Calculated properties

GGA-PBEsol run on Yb2CdS4 (I4_1/amd), Ag_Cd defect, sublattice concentration 1/4 finished: substitutional energy = 1.70 eV
MACE-MPA-0 (machine-learned potential) run on NiAu2 (1 1 0) surface (I4/mmm), film 6.0 angstroms in thickness finished: surface formation energy = 1.15 J/m^2
GGA-PBEsol run on Ta4NbC5 (I4/m) finished: C33 = 734.4 GPa, C44 = 177.2 GPa, Poisson's ratio from the Hill-averaged bulk and shear moduli = 0.231, longitudinal wave velocity of the polycrystalline aggregate = 6.926 km s⁻¹, transverse acoustic velocity vT in polycrystalline form = 4.095 km s⁻¹, Debye temperature derived from elastic moduli = 608.1 K
HSE run on V2SiN2S2 (P-6m2), neutral Si_i defect, supercell of 28 atoms (remark: doubtful) finished: calculated largest gap near EF = 0.229 eV, calculated HOMO-LUMO energy gap ΔEHL = 0.229 eV